First-principles data

HSE06@PBE gives a sheet of SnGeSb4Te8 (C2/m) (2 layers) an IP of 4.72 eV.
r2SCAN+D3(BJ) gives an atomically thin sheet of ordered In0.75Ga0.25Se0.5S0.5 (Pm) (1L) (remark: doubtful) an IP of 6.45 eV.